Relaxed structures from a DFT study of As on Ga's site near the interface of Al2O3 on In0.5Ga0.5As(110)

They can include metastable forms and reference structures, such as a clean host or a free molecule. Learned potentials proposed many of the starting structures, and made any amorphous part.

A periodic cell (Al60As55Ga29H4In24O90, charge -2), relaxed in HSE06:
262
Lattice="11.849 0 0 0 12.4576 0 0.4713 -0.3127 30.4117" pbc="T T T"
As 1.731 3.787 0.223
As 1.811 7.827 0.313
As 1.64 12.093 0.314
As 7.792 3.676 0.528
Ga 3.268 5.731 0.537
As 8.905 5.855 0.51
Ga 8.855 9.943 0.468
Ga 9.187 1.624 0.59
Ga 2.831 10.039 0.813
Ga 2.764 1.724 0.935
As 7.761 12.125 0.859
In 6.286 7.942 2.121
H 8.575 12.087 2.138
In 0.374 3.77 2.446
In 0.179 7.862 2.385
As 10.507 5.727 2.502
As 10.407 9.93 2.476
In 0.194 11.992 2.497
As 10.574 1.712 2.619
In 6.126 3.807 2.557
As 4.607 5.922 2.591
As 4.486 9.888 2.607
As 4.469 1.781 2.689
In 5.859 12.076 2.686
As 7.675 7.934 4.438
As 1.741 7.933 4.546
Ga 9.061 1.706 4.614
As 1.808 3.832 4.645
As 7.722 3.796 4.633
Ga 3.2 5.907 4.621
Ga 9.097 5.882 4.552
Ga 9.046 9.998 4.555
As 1.753 12.099 4.635
Ga 3.112 1.736 4.749
Ga 3.103 10.012 4.66
As 7.644 12.09 4.652
In 0.152 7.983 6.621
In 6.131 7.974 6.578
As 10.417 1.754 6.715
In 6.109 3.83 6.699
In 0.152 3.85 6.666
As 4.519 5.914 6.713
As 10.399 5.916 6.685
As 4.511 10.043 6.71
As 10.399 10.061 6.656
In 0.154 12.13 6.693
As 4.511 1.749 6.793
In 6.105 12.128 6.76
Ga 3.11 5.949 8.747
As 1.734 8.023 8.721
As 7.677 8.025 8.723
Ga 9.055 10.097 8.738
Ga 3.093 1.803 8.822
Ga 9.061 1.795 8.802
As 1.721 3.877 8.781
As 7.685 3.866 8.801
Ga 9.05 5.952 8.772
Ga 3.122 10.09 8.765
As 1.741 12.167 8.788
As 7.689 12.177 8.838
As 4.496 5.977 10.798
In 6.087 8.053 10.814
In 11.999 8.064 10.806
As 4.497 10.13 10.832
As 10.388 10.139 10.825
As 4.449 1.835 10.906
As 10.396 1.826 10.915
In 6.07 3.887 10.864
In 11.999 3.901 10.885
As 10.397 5.981 10.873
In 6.056 12.235 10.89
In 12.008 12.209 10.878
Ga 8.932 10.218 12.836
Ga 3.148 6.022 12.855
Ga 8.977 5.998 12.923
As 1.769 8.097 12.863
As 7.627 8.087 12.939
Ga 3.178 10.165 12.924
Ga 3.129 1.868 13.017
Ga 9.003 1.858 13
As 7.607 3.931 12.987
As 1.773 3.956 12.954
As 1.781 12.223 12.955
As 7.57 12.282 13.017
In 11.837 8.132 14.778
As 10.295 10.206 14.842
In 11.92 12.236 14.935
As 10.498 1.927 15.015
In 12.048 4.01 15.045
As 10.347 6.01 14.978
As 4.419 6.071 14.968
As 4.541 10.231 15.016
As 4.486 1.917 15.143
In 6.046 3.995 15.12
In 6.063 8.111 15.069
In 6.214 -0.114 15.321
Ga 2.609 6.356 16.648
Ga 2.794 9.977 16.738
Ga 8.961 10.291 16.921
Ga 2.863 2.023 17.022
As 7.934 3.826 17.001
As 1.116 8.223 17.037
As 1.748 12.272 16.962
Ga 8.991 6.047 17.074
As 7.596 8.11 17.227
As 1.506 4.2 17.306
As 7.814 -0.03 17.409
Ga 9.624 1.775 17.353
O 3.58 6.755 18.25
H 3.504 9.565 18.194
H 7.114 3.884 18.272
O 10.335 10.121 18.327
O 10.797 2.955 18.476
O 3.422 1.575 18.929
O 9.932 5.66 18.882
O 10.492 0.62 18.99
O 5.008 4.237 19.134
Al 11.306 4.569 19.146
Al 2.116 0.254 19.32
Al 10.98 11.473 19.255
Al 3.857 5.498 19.418
Al 3.845 8.118 19.367
O 5.262 9.207 19.568
Al 7.05 8.598 19.699
Al 9.73 9.258 19.77
O 8.058 10.027 19.779
O 0.794 11.338 19.776
O 8.764 7.807 19.902
Al 11.158 1.963 19.97
Al 4.033 2.868 19.981
O 6.292 11.739 20.102
O 2.789 4.285 20.17
O 3.228 11.362 20.195
O 1.112 1.52 20.252
O 0.637 5.812 20.31
Al 8.995 6.18 20.306
O 2.242 8.489 20.262
O 5.959 2.471 20.433
Al 6.243 4.193 20.417
O 4.553 6.787 20.431
Al 4.908 10.749 20.362
Al 1.883 10.218 20.538
O 7.345 5.55 20.553
O 11.266 8.717 20.656
Al 6.323 0.842 20.8
O 10.872 3.727 20.763
Al 0.732 7.525 20.817
O 10.082 10.903 20.814
Al 8.105 11.336 20.895
O 8.047 0.678 21.175
Al 1.651 4.801 21.422
O 6.717 8.131 21.476
Al 5.883 6.535 21.606
O 10.671 1.293 21.665
O 3.553 2.376 21.676
Al 1.868 1.994 21.765
O 5.369 4.718 21.862
O 9.818 6.071 21.915
O 5.16 0.578 22.037
Al 11.174 10.06 22.033
O 4.981 10.315 22.097
O 1.182 10.106 22.155
Al 9.039 1.534 22.29
Al 10.181 4.34 22.285
O 1.127 3.409 22.455
O 7.772 10.696 22.532
O 2.616 5.631 22.615
O 0.536 7.203 22.587
Al 6.482 9.457 22.646
O 8.752 3.252 22.675
O 1.475 0.669 22.897
Al 11.536 0.543 23.003
Al 4.825 2.143 23.01
Al 10.66 7.236 23.135
O 5.167 6.727 23.198
Al 4.691 11.745 23.169
Al 4.249 5.197 23.304
O 10.472 8.99 23.278
O 11.047 11.393 23.323
Al 1.927 9.818 23.734
O 9.013 0.647 23.815
O 11.089 4.506 23.751
O 2.823 8.33 23.786
O 6.436 2.077 23.887
Al 1.879 6.748 23.864
O 4.084 0.884 24.147
O 4.309 3.606 24.05
O 3.2 11.034 24.079
O 6.134 11.782 24.135
Al 7.642 3.331 24.209
O 6.063 8.854 24.226
Al 7.882 11.7 24.213
O 11.335 1.738 24.279
Al 0.504 3.251 24.276
Al 2.341 0.838 24.449
Al 4.429 7.779 24.393
O 9.996 6.762 24.698
Al 10.696 10.225 24.676
O 7.046 4.793 24.79
O 2.095 2.506 24.87
O 3.468 6.185 24.864
O 0.666 9.934 24.938
O 8.881 10.471 25.004
O 0.776 6.425 25.136
Al 9.824 1.483 25.216
Al 5.78 0.701 25.292
O 8.933 2.99 25.447
Al 11.205 5.458 25.361
Al 3.684 3.076 25.616
O 7.5 0.379 25.853
O 12.002 3.922 25.905
Al 6.442 8.569 25.936
Al 3.322 11.236 25.885
O 2.099 0.05 25.974
O 4.712 8.236 26.127
Al 9.162 7.026 26.232
O 7.404 7.094 26.163
Al 6.688 5.424 26.349
O 4.904 11.683 26.311
O 4.899 1.955 26.35
O 10.757 10.471 26.524
Al 3.513 5.843 26.629
O 2.571 9.927 26.718
O 10.308 1.039 26.791
O 2.854 4.166 26.758
Al 0.735 10.129 26.777
Al 8.872 10.183 26.787
O 5.126 5.494 26.914
O 10.022 5.603 26.887
O 7.036 9.906 26.892
Al 8.938 3.523 27.156
O 9.435 8.469 27.186
Al 1.21 3.821 27.313
Al 3.637 8.712 27.479
Al 7.842 0.457 27.579
O 7.555 4.518 27.635
O 2.771 7.136 27.616
Al 1.759 0.511 27.732
O 0.519 8.635 27.703
Al 5.709 10.867 27.7
O 0.911 2.101 27.814
O 0.579 11.646 27.884
O 8.894 11.553 27.935
O 8.068 2.136 27.991
Al 4.894 1.318 28.086
Al 11.024 1.893 28.134
O 10.38 3.523 28.222
O 0.715 5.257 28.22
O 6.237 0.02 28.29
O 3.34 0.66 28.334
Al 10.742 8.579 28.412
O 4.651 9.722 28.445
Al 10.667 11.615 28.407
Al 1.127 7.07 28.49
Al 10.767 5.325 28.66
Al 6.966 3.291 28.875
O 5.427 2.625 29.044
O 11.169 7.035 29.065
O 10.527 10.051 29.339
O 10.66 0.735 29.401
H 4.76 5.516 29.76
As 7.707 8.036 30.154

A periodic cell (Al60As54Ga30H4In24O90), relaxed in r2SCAN:
262
Lattice="11.849 0 0 0 12.4576 0 0.4713 -0.3127 30.4117" pbc="T T T"
As 1.675 3.932 0.181
As 7.358 8.211 0.164
As 1.759 7.923 0.319
As 1.595 12.26 0.286
As 7.819 4.106 0.432
Ga 3.238 5.844 0.546
Ga 9.091 1.879 0.612
Ga 8.893 6.413 0.666
Ga 8.89 10.037 0.706
Ga 2.8 10.175 0.67
As 7.711 12.263 0.788
Ga 2.773 1.887 0.854
H 8.513 12.289 2.074
In 0.241 3.986 2.381
In 6.154 4.003 2.51
In 0.19 8.076 2.474
In 6.077 8.084 2.456
In 0.178 12.221 2.507
As 10.489 1.902 2.62
As 4.463 1.968 2.615
As 4.49 6.009 2.641
As 10.416 6.042 2.556
As 4.378 10.096 2.554
As 10.42 10.137 2.617
In 5.833 12.242 2.685
As 7.674 3.949 4.638
As 1.693 3.986 4.597
Ga 9.023 6.043 4.642
As 1.737 8.088 4.593
As 7.629 8.103 4.587
As 1.729 12.273 4.629
Ga 3.071 1.925 4.69
Ga 9.012 1.865 4.651
Ga 3.12 6.016 4.678
Ga 3.058 10.181 4.672
Ga 8.993 10.171 4.659
As 7.595 12.248 4.66
As 10.361 1.867 6.728
In 6.06 3.954 6.724
In 11.949 3.954 6.685
As 4.455 6.025 6.737
As 10.362 6.035 6.715
In 0.11 8.109 6.662
In 6.05 8.103 6.696
As 4.45 10.184 6.714
As 10.366 10.192 6.702
In 0.124 12.264 6.709
As 4.437 1.893 6.751
In 6.039 12.272 6.775
As 1.697 8.115 8.743
Ga 3.048 1.9 8.819
Ga 9.009 1.883 8.825
As 1.676 3.965 8.784
As 7.647 3.956 8.811
Ga 3.057 6.034 8.776
Ga 9.005 6.04 8.803
As 7.647 8.117 8.774
Ga 3.068 10.189 8.783
Ga 9.004 10.2 8.774
As 1.703 12.267 8.795
As 7.636 12.272 8.839
As 4.453 6.033 10.802
In 11.955 8.127 10.836
As 4.455 10.189 10.83
As 10.345 10.204 10.835
As 4.409 1.894 10.888
As 10.344 1.884 10.92
In 6.031 3.945 10.888
In 11.954 3.953 10.9
As 10.357 6.037 10.881
In 6.04 8.11 10.855
In 6.012 12.294 10.91
In 11.964 12.274 10.892
Ga 8.889 10.247 12.843
As 1.748 3.978 12.948
Ga 3.109 6.047 12.857
Ga 8.936 6.018 12.93
As 1.743 8.126 12.875
Ga 3.143 10.194 12.928
As 1.76 12.252 12.945
Ga 3.099 1.896 13.009
Ga 8.96 1.884 13.013
As 7.569 3.957 13.008
As 7.6 8.113 12.952
As 7.534 12.309 13.028
In 11.808 8.136 14.795
As 10.265 10.206 14.824
In 11.892 12.232 14.919
As 10.466 1.921 15.007
In 12.027 3.993 15.044
As 10.336 5.998 14.952
As 4.375 6.065 14.963
As 4.497 10.228 15.018
As 4.451 1.904 15.134
In 6.017 8.105 15.067
In 6.005 3.992 15.155
In 6.18 -0.124 15.342
Ga 2.57 6.327 16.639
Ga 2.763 9.943 16.751
Ga 8.945 10.253 16.903
Ga 2.829 1.964 17.008
As 7.933 3.78 17.006
Ga 9.006 5.989 17.044
As 1.688 12.226 16.967
As 1.083 8.188 17.059
As 7.6 8.048 17.181
As 1.506 4.157 17.3
As 7.813 -0.063 17.416
Ga 9.63 1.733 17.358
O 3.567 6.687 18.228
H 3.519 9.514 18.163
H 7.17 3.865 18.313
O 10.364 10.06 18.268
O 10.818 2.883 18.464
O 9.976 5.587 18.841
O 3.42 1.498 18.899
O 10.489 0.555 18.996
O 5.002 4.148 19.103
Al 11.357 4.5 19.118
Al 11.014 11.41 19.196
Al 2.129 0.191 19.319
Al 3.843 5.406 19.38
Al 3.875 8.033 19.352
Al 7.079 8.518 19.621
O 5.273 9.137 19.566
Al 9.772 9.178 19.71
O 8.089 9.948 19.68
O 0.811 11.258 19.77
O 8.806 7.731 19.857
Al 11.177 1.894 19.968
Al 4.03 2.777 19.965
O 6.303 11.647 20.082
O 2.805 4.19 20.187
O 3.251 11.306 20.196
O 1.12 1.438 20.265
O 0.686 5.73 20.316
Al 9.02 6.097 20.251
O 2.291 8.421 20.253
O 5.939 2.378 20.413
Al 6.262 4.097 20.364
O 4.579 6.68 20.391
Al 4.915 10.672 20.373
O 7.367 5.464 20.498
Al 1.918 10.149 20.522
O 11.314 8.645 20.612
Al 6.328 0.756 20.772
O 10.927 3.657 20.751
Al 0.785 7.45 20.779
O 10.098 10.836 20.758
Al 8.126 11.274 20.765
O 8.065 0.611 21.1
O 6.761 8.027 21.391
Al 1.685 4.709 21.457
Al 5.926 6.434 21.541
O 10.684 1.242 21.683
O 3.55 2.232 21.653
Al 1.856 1.891 21.797
O 5.435 4.613 21.858
O 9.85 5.996 21.864
Al 11.216 10.025 21.962
O 5.235 0.476 22.074
O 1.223 10.04 22.144
O 5.01 10.245 22.125
Al 9.028 1.482 22.23
Al 10.212 4.267 22.26
O 7.783 10.57 22.405
O 1.149 3.315 22.515
O 8.736 3.21 22.606
O 2.686 5.541 22.631
O 0.591 7.142 22.566
Al 6.498 9.317 22.555
O 1.434 0.595 22.958
Al 4.811 2.047 22.981
Al 10.684 7.205 23.005
Al 11.489 0.489 23.064
O 5.213 6.697 23.119
O 10.477 8.943 23.171
Al 4.764 11.668 23.248
Al 4.351 5.123 23.312
O 11.071 11.306 23.314
O 8.951 0.515 23.712
Al 1.981 9.721 23.708
O 11.091 4.417 23.759
Al 1.959 6.686 23.827
O 2.911 8.252 23.769
O 6.446 2.041 23.875
O 4.28 3.501 24.022
Al 7.965 11.467 23.967
Al 7.592 3.378 24.104
O 3.226 10.949 24.132
O 4.095 0.808 24.153
O 6.169 8.804 24.184
O 6.257 11.761 24.205
Al 0.456 3.107 24.335
O 11.2 1.632 24.372
Al 4.529 7.722 24.367
Al 2.354 0.683 24.486
O 10.098 6.787 24.608
Al 10.757 10.082 24.607
O 6.883 4.81 24.658
O 3.645 6.116 24.879
O 0.736 9.75 24.933
O 2.067 2.351 24.96
O 8.899 10.366 24.966
O 0.918 6.359 25.145
Al 6.005 0.771 25.249
Al 9.529 1.368 25.215
O 8.808 2.99 25.349
Al 11.302 5.452 25.27
Al 3.698 2.92 25.578
O 7.705 0.542 25.945
O 12.052 3.903 25.936
Al 6.556 8.562 25.894
O 2.075 -0.1 26.027
Al 3.309 11.091 25.954
O 7.505 7.06 26.08
Al 9.262 7.065 26.138
O 4.813 8.261 26.103
O 4.993 1.877 26.337
Al 6.795 5.375 26.291
O 4.906 11.514 26.34
O 10.795 10.254 26.41
Al 3.705 5.744 26.618
O 2.981 4.091 26.75
O 10.198 5.703 26.757
Al 0.68 9.909 26.809
Al 8.986 10.136 26.779
O 10.088 1.478 26.872
O 2.538 9.79 26.861
O 7.134 9.872 26.927
Al 8.972 3.135 27.146
O 5.307 5.52 27.059
Al 1.326 3.775 27.283
O 9.42 8.394 27.295
O 7.692 4.372 27.487
Al 3.78 8.652 27.495
O 2.955 7.061 27.602
Al 7.917 0.401 27.7
Al 5.758 10.793 27.701
Al 1.751 0.397 27.773
O 0.947 2.051 27.829
O 12.22 8.347 27.845
O 0.494 11.528 27.935
O 9.083 11.529 27.943
Al 4.94 1.262 28.076
Al 11.084 1.93 28.227
O 0.791 5.321 28.159
O 6.284 -0.062 28.299
O 3.365 0.622 28.303
O 8.036 2.049 28.252
O 10.383 3.572 28.326
Al 10.86 5.271 28.321
Al 1.411 7.008 28.451
O 4.751 9.637 28.534
Al 10.599 8.316 28.631
Al 6.934 3.359 28.843
Al 10.724 11.533 28.756
O 5.416 2.611 29.033
O 10.548 6.655 29.37
O 10.695 0.764 29.489
O 10.529 9.878 29.502
H 4.742 5.632 29.79
